With LAK on r²SCAN geometries, we obtain for a Ga atom (neighbours O at 1.79, 1.85 and 1.93 Å; nearest metal Zn at 2.92 Å; 1.85 Å from the defect) with the most spin in its sphere at an O vacancy (charge +1; the missing O was bonded to 1 In and 2 Ga; nearest metals Ga at 1.9 Å, In at 2.2 Å, Ga at 2.6 Å, Zn at 3.2 Å and Zn at 3.3 Å) in low-density non-crystalline InGaZnO4 (mass density 4.75 g/cm³) (remark: not checked against measurements; a learned potential made the glass; the isotropic part lacks core polarization; this form is never the stable one in HSE06) an isotropic ⁶⁹Ga hyperfine coupling of 1147 MHz, a principal ⁶⁹Ga hyperfine value (smallest in size) of 1093 MHz, a principal ⁶⁹Ga hyperfine value (middle in size) of 1097 MHz and a principal ⁶⁹Ga hyperfine value (largest in size) of 1251 MHz.

Calculations on a Ga atom (neighbours O at 1.84, 1.89, 1.91, 1.91 and 2.30 Å; nearest metal Ga at 2.79 Å; 4.67 Å from the defect) at an O vacancy holding one H (charge 0; as H on metal; the missing O was bonded to 3 Ga; nearest metals Ga at 1.7 Å, Ga at 2.0 Å, Ga at 2.2 Å, Ga at 3.0 Å and Ga at 3.4 Å) in amorphous Ga2O3 with HSE06 on r²SCAN geometries (remark: not checked against measurements; a learned potential made the glass; this method's Ga and In couplings were 30 to 70% too small in two measured radicals; the isotropic part lacks core polarization; this form is never the stable one in HSE06) yield an isotropic ⁶⁹Ga hyperfine coupling of 82.0 MHz, a principal ⁶⁹Ga hyperfine value (smallest in size) of 79.0 MHz, a principal ⁶⁹Ga hyperfine value (middle in size) of 79.0 MHz and a principal ⁶⁹Ga hyperfine value (largest in size) of 88.0 MHz.

Calculations on a Ga atom (neighbours O at 1.83 and 1.89 Å; H at 1.56 Å; nearest metal Zn at 2.54 Å; 1.56 Å from the defect) with the most spin in its sphere at an O vacancy holding one H (charge 0; as H on metal; the missing O was bonded to 1 Ga and 2 Zn; nearest metals Ga at 1.6 Å, Zn at 1.7 Å, Zn at 2.3 Å, Ga at 3.2 Å and Ga at 3.4 Å) in amorphous gallium zinc oxide with an atomic Ga:Zn ratio of 1:1 with LAK on r²SCAN geometries (remark: not checked against measurements; a learned potential made the glass; the isotropic part lacks core polarization; this form is never the stable one in HSE06) yield an isotropic ⁶⁹Ga hyperfine coupling of 687 MHz, a principal ⁶⁹Ga hyperfine value (smallest in size) of 604 MHz, a principal ⁶⁹Ga hyperfine value (middle in size) of 609 MHz and a principal ⁶⁹Ga hyperfine value (largest in size) of 847 MHz.

Calculations on a Ga atom (neighbours O at 1.82, 1.83, 1.84 and 1.88 Å; nearest metal Ga at 3.03 Å; 3.05 Å from the defect) at interstitial H (charge 0; as H on metal; nearest metals Ga at 2.1 Å, Ga at 2.1 Å, Ga at 2.6 Å, Ga at 3.0 Å and Ga at 3.1 Å) in amorphous indium gallium oxide with an atomic In:Ga ratio of 1:5 with r2SCAN meta-GGA (remark: a learned potential made the glass; this method's Ga and In couplings were 30 to 70% too small in two measured radicals; the isotropic part lacks core polarization; this form is never the stable one in HSE06) yield an isotropic ⁶⁹Ga hyperfine coupling of -18.9 MHz, a principal ⁶⁹Ga hyperfine value (smallest in size) of -17.6 MHz, a principal ⁶⁹Ga hyperfine value (middle in size) of -19.2 MHz and a principal ⁶⁹Ga hyperfine value (largest in size) of -19.9 MHz.

Calculations on a Ga atom (neighbours O at 1.86, 1.89, 1.93, 1.98 and 2.14 Å; nearest metal Ga at 2.73 Å; 2.39 Å from the defect) at an O vacancy holding two H (charge +1; as two H on metals; the missing O was bonded to 2 Ga and 2 Zn; nearest metals Ga at 2.0 Å, Zn at 2.0 Å, Zn at 2.3 Å, Ga at 2.4 Å and Ga at 3.3 Å) in amorphous gallium zinc oxide with an atomic Ga:Zn ratio of 5:1 with r2SCAN meta-GGA (remark: a learned potential made the glass; this method's Ga and In couplings were 30 to 70% too small in two measured radicals; the isotropic part lacks core polarization; this form is never the stable one in HSE06) yield an isotropic ⁶⁹Ga hyperfine coupling of -54.4 MHz, a principal ⁶⁹Ga hyperfine value (smallest in size) of -53.2 MHz, a principal ⁶⁹Ga hyperfine value (middle in size) of -53.9 MHz and a principal ⁶⁹Ga hyperfine value (largest in size) of -56.0 MHz.